{"compound": "(1 1 0)-oriented silver mercuric iodide surface", "space_group": "P2/m, monoclinic", "method": "r2SCAN+rVV10", "surface energy [J/m2]": 0.2}
{"compound": "ordered Ba2PtHf0.5Ti0.5O6", "space_group": "P6_3mc, hexagonal", "method": "r2SCAN+rVV10", "density [g/cm³]": 8.24, "energy above competing phases [meV/atom]": -11, "cohesive energy [eV/atom]": 6.05}
{"compound": "(0 1 0)-oriented double perovskite La2MgZrO6 surface", "method": "r2SCAN", "remark": "on (010), nearest to O", "barrier to splitting gaseous H2 in r2SCAN [eV]": 0.17, "barrier to splitting adsorbed H2 in r2SCAN [eV]": 0.33, "transition-state energy for splitting H2 in r2SCAN [eV]": 0.17}
{"compound": "Ni4Mn4Ti7TaO24", "space_group": "R3", "method": "r2SCAN", "remark": "the magnetic order is undecided", "largest atomic moment [μB]": 4.04, "magnetisation [T]": 0.08, "size of the spin polarisation at Fermi level [%]": 100, "lead of parallel spins over the best other order [meV per magnetic atom]": -3}
{"compound": "Tl15Sr16AuBr32Cl16", "space_group": "P1", "method": "r2SCAN+rVV10", "bulk modulus [GPa]": 24}
{"compound": "(0 0 1)-oriented Ag2 Al6 Au2 Cu6 Ni3 surface", "space_group": "I4/mmm, tetragonal", "system": "NSP calculation", "method": "r2SCAN", "work function [eV]": 4.2}
{"compound": "rhombohedral BiAlO3", "space_group": "R3c", "method": "r2SCANh", "net moment [μB/atom]": 0.0}
{"compound": "AgZnGaTe3", "space_group": "Cm", "method": "G0W0 from r2SCAN (with r2SCAN's spin-orbit coupling added)", "computed least direct gap by G0W0 with spin-orbit coupling [eV]": 1.00, "computed excess of the least direct gap over the band gap by G0W0 with spin-orbit coupling [eV]": 0.00}